Computed values

Q: What does r²SCAN give for BiAu4Pd4 (space group I4/mmm)?
A: The Im ε_inter at ħω = 0.5 eV is 103, the Im ε_inter at ħω = 0.75 eV is 69, the Im ε_inter at ħω = 1 eV is 45, the Im ε_inter at ħω = 1.25 eV is 32, the Im ε_inter at ħω = 1.5 eV is 28 and the Im ε_inter at ħω = 2 eV is 18.

Task: estimate the r²SCAN result for Sr2Zn4Ga (space group P21/m).
Answer: Im ε_inter at ħω = 3 eV 11 and Im ε_inter at ħω = 5 eV 3.8

Task: estimate the r²SCAN result for TaNbB4 (space group Immm).
Answer: Im ε_inter at ħω = 3 eV 6.7 and Im ε_inter at ħω = 5 eV 9.9

Task: estimate the r²SCAN result for Au2PtMg6 (space group Immm).
Answer: Im ε_inter at ħω = 0.5 eV 19, Im ε_inter at ħω = 0.75 eV 15, Im ε_inter at ħω = 1 eV 21, Im ε_inter at ħω = 1.25 eV 49, Im ε_inter at ħω = 1.5 eV 26 and Im ε_inter at ħω = 2 eV 11

Task: estimate the r²SCAN result for Ni2YCe2Si2 (space group R-3m).
Answer: Im ε_inter at ħω = 3 eV 13 and Im ε_inter at ħω = 5 eV 9.7

Task: estimate the r²SCAN result for Ag3PdLa3 (space group Imm2).
Answer: Im ε_inter at ħω = 0.5 eV 68, Im ε_inter at ħω = 0.75 eV 49, Im ε_inter at ħω = 1 eV 37, Im ε_inter at ħω = 1.25 eV 27, Im ε_inter at ħω = 1.5 eV 18 and Im ε_inter at ħω = 2 eV 10

Task: estimate the r²SCAN result for Rh5Ta4 (space group I4/mmm).
Answer: Im ε_inter at ħω = 3 eV 30 and Im ε_inter at ħω = 5 eV 14

Task: estimate the r²SCAN result for Sr2Rh2Ga3 (space group C2/m).
Answer: Im ε_inter at ħω = 0.5 eV 57, Im ε_inter at ħω = 0.75 eV 51, Im ε_inter at ħω = 1 eV 30, Im ε_inter at ħω = 1.25 eV 24, Im ε_inter at ħω = 1.5 eV 16 and Im ε_inter at ħω = 2 eV 11

Task: estimate the r²SCAN result for CuHfGe (space group I4/mmm).
Answer: Im ε_inter at ħω = 3 eV 13 and Im ε_inter at ħω = 5 eV 9.6

Task: estimate the r²SCAN result for YCu (space group Cmcm).
Answer: Im ε_inter at ħω = 0.5 eV 70, Im ε_inter at ħω = 0.75 eV 54, Im ε_inter at ħω = 1 eV 36, Im ε_inter at ħω = 1.25 eV 30, Im ε_inter at ħω = 1.5 eV 25 and Im ε_inter at ħω = 2 eV 12

Task: estimate the r²SCAN result for Zn4Rh5Ni (space group P4/mmm).
Answer: Im ε_inter at ħω = 3 eV 12 and Im ε_inter at ħω = 5 eV 4.6

Task: estimate the r²SCAN result for Al3AuSc4 (space group P4/mmm).
Answer: Im ε_inter at ħω = 0.5 eV 36, Im ε_inter at ħω = 0.75 eV 40, Im ε_inter at ħω = 1 eV 32, Im ε_inter at ħω = 1.25 eV 27, Im ε_inter at ħω = 1.5 eV 29 and Im ε_inter at ħω = 2 eV 21

Task: estimate the r²SCAN result for Sc4Rh3Ag (space group P4/mmm).
Answer: Im ε_inter at ħω = 3 eV 7.2 and Im ε_inter at ħω = 5 eV 11

Q: What does r²SCAN give for SnAl3Zn4Ba2 (space group P-4m2)?
A: The Im ε_inter at ħω = 0.5 eV is 54, the Im ε_inter at ħω = 0.75 eV is 31, the Im ε_inter at ħω = 1 eV is 16, the Im ε_inter at ħω = 1.25 eV is 13, the Im ε_inter at ħω = 1.5 eV is 18 and the Im ε_inter at ħω = 2 eV is 20.

Task: estimate the r²SCAN result for SrRhGa2 (space group R-3m).
Answer: Im ε_inter at ħω = 3 eV 4.1 and Im ε_inter at ħω = 5 eV 5.7

Q: What does r²SCAN give for SnMnAu2 (space group P4/mmm)?
A: The Im ε_inter at ħω = 0.5 eV is 51, the Im ε_inter at ħω = 0.75 eV is 54, the Im ε_inter at ħω = 1 eV is 44, the Im ε_inter at ħω = 1.25 eV is 38, the Im ε_inter at ħω = 1.5 eV is 41 and the Im ε_inter at ħω = 2 eV is 24.

Q: What does r²SCAN give for Pd7Y3Si4 (space group C2/m)?
A: The Im ε_inter at ħω = 3 eV is 11 and the Im ε_inter at ħω = 5 eV is 6.6.

Q: What does r²SCAN give for La3W2N6 (space group I4/mmm)?
A: The Im ε_inter at ħω = 0.5 eV is 37, the Im ε_inter at ħω = 0.75 eV is 22, the Im ε_inter at ħω = 1 eV is 13, the Im ε_inter at ħω = 1.25 eV is 5.8, the Im ε_inter at ħω = 1.5 eV is 4.5 and the Im ε_inter at ħω = 2 eV is 2.7.

Task: estimate the r²SCAN result for Ga8IrLa2 (space group P4/mmm).
Answer: Im ε_inter at ħω = 0.5 eV 60, Im ε_inter at ħω = 0.75 eV 46, Im ε_inter at ħω = 1 eV 41, Im ε_inter at ħω = 1.25 eV 41, Im ε_inter at ħω = 1.5 eV 32 and Im ε_inter at ħω = 2 eV 22

Task: estimate the r²SCAN result for NpP (space group Fm-3m).
Answer: Im ε_inter at ħω = 0.5 eV 20, Im ε_inter at ħω = 0.75 eV 13, Im ε_inter at ħω = 1 eV 10, Im ε_inter at ħω = 1.25 eV 11, Im ε_inter at ħω = 1.5 eV 10 and Im ε_inter at ħω = 2 eV 8.2

Q: What does r²SCAN give for AlCr8Ta3 (space group P3m1)?
A: The Im ε_inter at ħω = 0.5 eV is 72, the Im ε_inter at ħω = 0.75 eV is 56, the Im ε_inter at ħω = 1 eV is 54, the Im ε_inter at ħω = 1.25 eV is 43, the Im ε_inter at ħω = 1.5 eV is 37 and the Im ε_inter at ħω = 2 eV is 35.

Task: estimate the r²SCAN result for LaSc5Zn4 (space group P4/mmm).
Answer: Im ε_inter at ħω = 0.5 eV 37, Im ε_inter at ħω = 0.75 eV 20, Im ε_inter at ħω = 1 eV 23, Im ε_inter at ħω = 1.25 eV 25, Im ε_inter at ħω = 1.5 eV 23 and Im ε_inter at ħω = 2 eV 19

Task: estimate the r²SCAN result for BiTiZr2 (space group P4/mmm).
Answer: Im ε_inter at ħω = 3 eV 19 and Im ε_inter at ħω = 5 eV 11

Q: What does r²SCAN give for CoYGe2 (space group Immm)?
A: The Im ε_inter at ħω = 3 eV is 16 and the Im ε_inter at ħω = 5 eV is 12.